Calculated properties

SevenNet-l3i5 (machine-learned potential) run on Sc6Se3Te2O (C2/m) finished: incompressibility = 82 GPa
PET-OMAD-S (machine-learned potential) run on Rh5Cd (P4/mmm) finished: incompressibility = 236 GPa
PET-MAD-S 1.6 (machine-learned potential) run on Sc3Zn2Ge (P-3m1) finished: incompressibility = 77 GPa
PBEsol run on B2NP (Pmc21) finished: incompressibility = 235 GPa
MACE-MPA-0 (machine-learned potential) run on AuPd3In2 (Amm2) finished: incompressibility = 110 GPa
PET-OMAD-S (machine-learned potential) run on BeAlGaTe3Se (P1) finished: incompressibility = 38 GPa
SevenNet-0 (machine-learned potential) run on Ba2Bi2O2Te2S (C2/m) finished: incompressibility = 33 GPa
PET-OMat-S (machine-learned potential) run on RuCoGa2 (P4/mmm) finished: incompressibility = 182 GPa
rVV10 run on MgThBr6 (P-31m) finished: incompressibility = 14 GPa
PBEsol run on ordered MgGeP0.5As0.5Bi (C2) finished: incompressibility = 44 GPa
HSE06 run on Ir3ZnGa2 (P4/mmm) finished: incompressibility = 242 GPa
HSE06 run on V2Pt3Zn (P4/mmm) finished: incompressibility = 238 GPa
r2SCAN run on MgMoBr6 (R-3) finished: incompressibility = 28 GPa
SevenNet-0 (machine-learned potential) run on ordered YSb0.2As0.8 (Immm) finished: incompressibility = 70 GPa
r2SCAN run on CdCN2 (R-3m) finished: incompressibility = 99 GPa
PBEsol run on Ti3W3Al2C4 (P-3m1) finished: incompressibility = 207 GPa